{"compound": "Si-for-In substitution with H introduced near the bixbyite In2O3(001)/amorphous Al2O3 heterointerface", "system": "3.7 Å into the bixbyite In2O3 from interface 1", "method": "r2SCAN meta-GGA", "remark": "one site in one model; not checked against measurements", "binding energy (positive if bound) relative to interstitial H 7.3 Å into the bixbyite In2O3 (Fermi level at the VBM of bixbyite In2O3) [eV]": 0.27, "binding energy (positive if bound) relative to interstitial H 7.3 Å into the bixbyite In2O3 (Fermi level at mid-gap of bixbyite In2O3) [eV]": 0.27, "binding energy (positive if bound) relative to interstitial H 7.3 Å into the bixbyite In2O3 (Fermi level at the CBM of bixbyite In2O3) [eV]": 0.27}